Simulation summary

AuBi (space group P6$_3$/mmc, no. 194); r2SCAN+rVV10; theoretical density 13.37 g/cm³; energy relative to competing phases -1 meV atom⁻¹; cohesive energy 3.18 eV/atom; N(E$_F$) 0.41 per eV per atom
defect chalcopyrite CdIn$_2$Te$_4$, (100)-oriented surface; r2SCAN+rVV10; surface energy γ 0.50 J m-2